Computed values

According to r2SCAN+SOC, AgCu2HS2O10 [C2/m] has a valence-band spin-splitting energy of 0.00 meV, a linear spin-splitting coefficient for holes of 0.00 eV Å, a spin splitting of the conduction band of 0.00 meV and a spin-splitting parameter α of the conduction band of 0.00 eV Å. At the r2SCAN+SOC level, Rb8I4Br3Cl [R-3m] shows a valence-band spin-splitting energy of 0.00 meV, a linear spin-splitting coefficient for holes of 0.00 eV Å, a spin splitting of the conduction band of 0.00 meV and a spin-splitting parameter α of the conduction band of 0.00 eV Å. According to r2SCAN+SOC, orthorhombic Ba2PtH6 [Cmce] has a valence-band spin-splitting energy of 0.00 meV, a linear spin-splitting coefficient for holes of 0.00 eV Å, a spin splitting of the conduction band of 0.00 meV and a spin-splitting parameter α of the conduction band of 0.00 eV Å. According to r2SCAN+SOC, 39H-silicon carbide has a valence-band spin-splitting energy of 0.00 meV and a spin splitting of the conduction band of 0.00 meV. At the r2SCAN+SOC level, La3BiO7 [Cmcm] shows a valence-band spin-splitting energy of 0.00 meV, a linear spin-splitting coefficient for holes of 0.00 eV Å, a spin splitting of the conduction band of 0.00 meV and a spin-splitting parameter α of the conduction band of 0.00 eV Å. At the r2SCAN+SOC level, orthorhombic Zn2SnSiN4 [Pmn21] shows a valence-band spin-splitting energy of 0.00 meV and a spin splitting of the conduction band of 0.00 meV. At the r2SCAN+SOC level, monoclinic CsLiHgF4 [P21/m] shows a valence-band spin-splitting energy of 0.00 meV, a linear spin-splitting coefficient for holes of 0.00 eV Å, a spin splitting of the conduction band of 0.00 meV and a spin-splitting parameter α of the conduction band of 0.00 eV Å. According to r2SCAN+SOC, monoclinic RbMgScSe3 [P21/m] has a valence-band spin-splitting energy of 0.00 meV, a linear spin-splitting coefficient for holes of 0.00 eV Å, a spin splitting of the conduction band of 0.00 meV and a spin-splitting parameter α of the conduction band of 0.00 eV Å. According to r2SCAN+SOC, triclinic C8H14CaN4O8S2 [P-1] has a valence-band spin-splitting energy of 0.00 meV, a linear spin-splitting coefficient for holes of 0.00 eV Å, a spin splitting of the conduction band of 0.00 meV and a spin-splitting parameter α of the conduction band of 0.00 eV Å. According to r2SCAN+SOC, monoclinic LiCa2LaTe4 [P2/m] has a valence-band spin-splitting energy of 0.00 meV, a linear spin-splitting coefficient for holes of 0.00 eV Å, a spin splitting of the conduction band of 0.00 meV and a spin-splitting parameter α of the conduction band of 0.00 eV Å. At the r2SCAN+SOC level, orthorhombic LiScHfO4 [Imma] shows a valence-band spin-splitting energy of 0.00 meV, a linear spin-splitting coefficient for holes of 0.00 eV Å, a spin splitting of the conduction band of 0.00 meV and a spin-splitting parameter α of the conduction band of 0.00 eV Å. According to r2SCAN+SOC, rhombohedral BaAgSeI [R-3m] has a valence-band spin-splitting energy of 0.00 meV, a linear spin-splitting coefficient for holes of 0.00 eV Å, a spin splitting of the conduction band of 0.00 meV and a spin-splitting parameter α of the conduction band of 0.00 eV Å.